DFT results

- Y$_{2}$Pd$_{5}$Si$_{2}$ [P4/mmm]: r2SCAN meta-GGA formation energy -0.97 eV/atom
- calcium cyanamide [P6$_{3}$/mmc]: r2SCAN+rVV10 formation energy -1.05 eV/atom [experiment: CaCN2 (R-3m): formation enthalpy = -84 kcal/mol (298 K)]
- MgBeSn$_{2}$P$_{4}$ [I$\bar{4}$]: r2SCAN meta-GGA formation energy -0.33 eV/atom
- Ga$_{15}$PbSnSb$_{15}$ [Cm]: r2SCAN+rVV10 formation energy -0.16 eV/atom